First-principles data

Nb2N [P-31m], vacancy-mediated migration of lithium, on Nb's site, paired with a vacancy of Nb by PBEsol on r²SCAN geometries (remark: not checked against measurements; activation energies built on it missed their lab check) -> activation energy for migration within the (001) plane 3.14 eV, upper bound on the migration barrier for three-dimensional diffusion 3.58 eV, E_saddle,max (solute hops) − E_min (solute–vacancy pair) 1.46 eV
surface step CH2CHCH2* → CH2CHCH* + H* on the Si-terminated (011) facet of MnP-structured RhSi (axis convention b < a < c) at 10.1 Si/nm² precoverage, 1.58 nm² cell by harmonic transition-state theory on r²SCAN+rVV10//rev-vdW-DF2 (remark: the same calculation in rev-vdW-DF2 missed its lab check on clean surfaces' barriers; the surface itself rearranges; the search may have missed a lower arrangement of the layer) -> log10 kb (s⁻¹ per site, unit coverages) at 300 °C -4.8
pristine Cu2O (111) facet, surface Cu atom (bonded to O, and to 2 C of the adsorbate; 0.4 Å below the adsorbate-free surface's top heavy atom) beside intact adsorbed Ru(EtCp)2, coverage 0.81 per nm² by r²SCAN ΔSCF on r²SCAN+rVV10 geometries (remark: its lab check passed, but had no case like this; another termination may be more stable; the surface is metastable, as it has a lower form; its calibration, in a metal, may not carry over; less sure for a transition metal in a compound) -> Cu 2p3/2 binding energy (referenced to the vacuum level of the adsorbate-free surface, calibrated to one measured line) 937.91 eV
cubic diamond (C), substitutional aluminum dopant neighboring a substitutional aluminum dopant (Al_{C}–Al_{C}), charge +1, spin 1/2, about Cs symmetry, nucleus: Al with 6 C at 1.86 to 2.30 Å and 1 Al at 2.19 Å, part of the defect, 1.94 Å from the atom with the most spin by PBEsol on HSE06 geometries (remark: the isotropic part lacks core polarization) -> ²⁷Al isotropic hyperfine coupling constant -25.3 MHz, axial part b of the aluminum-27 hyperfine interaction (A∥ = A_iso + 2b) 11.7 MHz